DFT results

gaseous SbH2(NMe2)⁻, doublet, anion of: (dimethylamido)dihydridoantimony by ωB97X-D3(BJ) (remark: the ion is at best metastable) → minimum center–ligand bond length r(Sb–H) 1.718 Å, maximum centre-to-ligand Sb–H distance 1.817 Å, distance between Sb and N 2.289 Å, θ(H–Sb–H) 85 deg, smallest angle between Sb–H and Sb–N bonds at the same Sb atom 81 deg, θ$_{max}$(H–Sb–N) 139 deg